Computed values

Crystal & Space group & Functional & Bulk modulus K [GPa] \\
\hline
Ru2GaBi & P21 & PET-OMat-S (machine-learned potential) & 137 \\